Calculated properties

Q: What does rev-vdW-DF2 give for Ti(N(CH3)2)2(NH)Cl adsorbed on N/Ti-terminated TiN(100)?
A: The Ti-Cl bond length within the adsorbate is 2.46 Å.